Simulation summary

Formula; Symmetry; System; Method; Result
orthorhombic Ta4W3Ru; No. 47; -; r²SCAN; "density 17.30 g/cm³; energy above competing phases 4 meV/atom; cohesive energy 7.98 eV/atom; states at Fermi level 0.40 per eV per atom"
trigonal LaYO3; No. 156; -; r²SCAN; "shear modulus 37 GPa; Young's modulus 102 GPa"
rhombohedral BiAl(BO3)2; No. 148; -; PBE0; magnetic moment 0.00 μB/atom
tetragonal Sc5Co4Ag; No. 123; non-spin-polarized; r²SCAN; volume 15.9 Å³/atom
monoclinic LuSbO4; No. 14; -; r²SCAN; formation energy -2.60 eV/atom
orthorhombic Mn3Fe(110); No. 47; -; r²SCAN; work function 4.53 eV
orthorhombic Bi3AlS6; No. 36; -; r2SCAN's bands fitted to HSE06's (with spin-orbit coupling); band gap of the bands used, in HSE06 with spin-orbit coupling 1.53 eV
orthorhombic Cr4AlB6(010); No. 65; -; r²SCAN; work function 3.96 eV
tetragonal ErCu4Ge2; No. 136; -; r2SCAN, harmonic; "top of the phonon spectrum by r2SCAN 260 cm⁻¹; lowest phonon among the waves that double the cell (negative if imaginary) by r2SCAN 52 cm⁻¹; ratio of the lowest phonon gap's upper edge to its lower (1 if there is no gap) by r2SCAN 1.03; root-mean-square displacement of Ge along one axis at 0 K by r2SCAN 0.0401 Å; mean frequency of Ge's vibrations by r2SCAN 177 cm⁻¹; mean force constant of Ge by r2SCAN 152 N/m"
cubic Co4SnSb12; No. 204; -; r²SCAN; magnetic moment 0.00 μB/atom
D03 TaW3; -; -; r2SCAN, from the Fermi surface; mean plasma frequency 6.94 eV
cubic Ti2TcAl; No. 225; -; r²SCAN; "density 5.97 g/cm³; energy above competing phases 58 meV/atom; cohesive energy 5.32 eV/atom; states at Fermi level 0.35 per eV per atom"
MnIr2; Cm; -; r2SCAN+rVV10; formation energy -0.28 eV/atom
rhombohedral La2SeCl2; No. 166; -; r2SCAN+D4; volume 29.6 Å³/atom
hexagonal Hf2Ge; No. 194; -; r2SCAN+rVV10; "density 12.77 g/cm³; energy above competing phases 261 meV/atom; cohesive energy 6.29 eV/atom; states at Fermi level 0.30 per eV per atom"
chalcopyrite ZnGeP2; I-42d; (211) surface; r²SCAN; surface energy 0.97 J/m2